{"formula": "ScWN3", "sg": "P21/m", "xc": "GGA-PBEsol", "ε(0)": 21.3}
{"formula": "R-niobia", "sg": "C2/m, No. 12", "case": "uniaxially strained by -3% along [001]", "xc": "r2SCAN meta-GGA", "ε(0)": 85.7, "lab value": "unstrained Nb2O5 (amorphous): static permittivity 41.4 (ac value)"}
{"formula": "monoclinic KClF2", "sg": "C2/m, No. 12", "xc": "r2SCAN meta-GGA", "ε(0)": 5.7}
{"formula": "brownmillerite Sr2In2O5", "case": "uniaxially strained by +1% along [001]", "xc": "r2SCAN meta-GGA", "ε(0)": 13.0}